DFT results

## Cu2SiO3 in No. 36
PET-OMAD-S (machine-learned potential) results
compression modulus: 61 GPa